Simulation summary

We ran r²SCAN on Ga6AlP6As (R3m, no. 160) and found that its computed VBM–CBM gap is 1.56 eV.
When AgCu2GaTe4 (Fmm2, no. 42) is calculated with HSE06, the computed VBM–CBM gap is 0.00 eV.
We ran N12 on MnFe3PtNi3 (Cm, no. 8) (remark: not the ground state) and found that its computed VBM–CBM gap is 0.00 eV.
When InAl3As2P2 (Pm, no. 6) is calculated with r²SCAN, the computed VBM–CBM gap is 1.83 eV.
When PdTaF6 (Fm-3m, no. 225) (at 2 gigapascals) is calculated with SCAN, the computed VBM–CBM gap is 0.00 eV.
When InAl4P2As3 (Imm2, no. 44) is calculated with HSE06, the computed VBM–CBM gap is 1.67 eV.
When Ba2HfSTe2Se (Immm) is calculated with PBEsol (remark: doubtful: the gap is so narrow that the bands may be crossed or inverted), the computed VBM–CBM gap is 0.05 eV.
When Co3GaAl2 (I4/mmm, no. 139) (ordered I4/mmm structure with 56% unlike-atom pairs) is calculated with r²SCAN, the computed VBM–CBM gap is 0.00 eV.